Computed values

SrY3Zn4 in P4/mmm, Zr_Sr center, on 1 of 4 sublattice sites / HSE06 / ΔE_sub: -0.05 eV
Hf5Ga6 in Cmmm / r²SCAN / unit-cell parameter a: 3.831 Å / lattice parameter b: 27.41 Å / c-axis length: 3.809 Å
Ca3Pd in Pnma / PBEsol / formation enthalpy: -0.41 eV atom⁻¹
AlSiCN in P3m1 / PET-OMat-S (machine-learned potential) / formation enthalpy: -0.82 eV atom⁻¹
Sr2Zr3O8 in C2/m, S substituting for O (site 1 of 3), 1 in 16 / HSE06 (remark: doubtful) / ΔE_sub: 2.75 eV
ordered CaCuP0.5As0.5(11-20) slab in P-6m2, 8.1 Å thick layer / N12-SX (remark: doubtful: it includes the strain energy of another functional's geometry) / specific surface energy: 1.10 J/m²
SrCa2Au3 in P4/mmm / PBEsol / V/N: 23.9 A^3/atom
HfTaV2Ge2 in P4mm, neutral v_Ta center, 24-atom supercell, elemental reference states / r²SCAN / E_f: 2.74 eV
Sr3CuSn3 in P-1, Ca substituting for Sr (14-fold site), 1 in 12 / r2SCAN+D3(BJ)-ATM / density of states within about 0.4 eV of the Fermi energy: 0.306 states/eV per atom
ZrS2, Se substituting for S in a sheet, 2.08% Se / r²SCAN / theoretical maximum gap around the Fermi energy: 1.550 eV / theoretical E_LUMO − E_HOMO: 1.550 eV
TaWS2Se2, As_Se center (next to 1 Ta and 2 W) in a sheet, on 1 of 12 sublattice sites / PBEsol / ΔE_sub: 1.58 eV
In2Ga5P2As5 in P1, Ge_In center (next to 4 As), on 1 of 4 sublattice sites / r²SCAN (remark: doubtful) / ΔE_sub: 1.42 eV
CaPt4Ag in F-43m, neutral H interstitial, 24-atom cell, from the pure elements / BLYP (remark: doubtful: it includes the strain energy of another functional's geometry) / E_f: 0.80 eV
YZrN2 in P4/mmm, neutral Zr-on-Y antisite, 32-atom cell, from the pure elements / r²SCAN / E_f: -0.13 eV
MoFe4(110) slab in I4/m, 13.5 Å thick layer / r²SCAN (remark: doubtful) / density of states within about 0.2 eV of the Fermi energy: 0.589 states/eV per atom / spin polarization near EF: -11.40 % / largest local magnetic moment (spin contribution): 3.051 μB
CaLa2HfO6 in R3, Sb_Hf center, on 1 of 4 sublattice sites / HSE06 / ΔE_sub: 7.89 eV
ZrTi6N7 in I4/mmm / r2SCAN+SOC / formation enthalpy: -1.91 eV atom⁻¹
La5Ir2Sb in Fmmm, neutral V_La center (3-fold site), calculated in a cell of 32 atoms / OFR2 / density of states within about 0.4 eV of the Fermi energy: 0.938 states/eV per atom
Fe5Ni in C2/m / PBEsol (remark: not the ground state) / formation enthalpy: 0.08 eV atom⁻¹
CaPt2GeSi in P4/nmm, neutral Pt_i center, calculated in a cell of 30 atoms / PBEsol / density of states within about 0.4 eV of the Fermi energy: 0.397 states/eV per atom
two-layer pseudowollastonite (CaSiO3), Hf_Ca center (site 2 of 2), on 1 of 6 sublattice sites / HSE06 / unit-cell parameter a: 11.71 Å / lattice parameter b: 6.660 Å / c-axis length: 10.74 Å / average distance from the dopant site to its 8 nearest neighbors: 2.477 Å / volume change per atom: -1.827 %
delafossite PdCoO2 in R-3m, W substituting for Co, 25% W / LDA (VWN) / density of states within about 0.4 eV of the Fermi energy: 0.631 states/eV per atom
ordered In0.6Ga0.4Sb in Cm, neutral Ga_i center, 30-atom supercell, elemental reference states / MACE-MPA-0 (machine-learned potential) / E_f: 0.96 eV
Ir5Rh4(100) slab in I4/mmm, 8.1 Å thick layer / optB88-vdW / electron work function: 4.78 eV
Rb2CaZn2Se2S2 in Cm / PBEsol+D3(BJ) (remark: doubtful: it includes the strain energy of another functional's geometry) / formation enthalpy: -1.26 eV atom⁻¹
MgHfZn in P4/nmm, (100) surface, 4.8 Å film / BEEF-vdW / electron work function: 3.65 eV
Sc2Au2Zn3 in C2/m / r2SCAN+rVV10 / formation enthalpy: -0.57 eV atom⁻¹
CaTi4O8 in R-3m, neutral V_O center (site 2 of 2), 26-atom supercell, elemental reference states / PBEsol / E_f: 5.84 eV
pyrite-type GeN2(001) slab, 11.7 Å thick layer / PBEsol / theoretical lowest direct bandgap: 1.709 eV
Cu2Sb3(10-11) slab in R-3c, 11.2 Å thick layer / r²SCAN (remark: doubtful: it includes the strain energy of another functional's geometry) / specific surface energy: 0.53 J/m²
CaYIr2Ga in C2, neutral V_Ga center, 35-atom supercell, elemental reference states / PBEsol / E_f: 2.94 eV
LiFePb2O6 in C2/c / r²SCAN (remark: not the ground state) / formation enthalpy: -1.25 eV atom⁻¹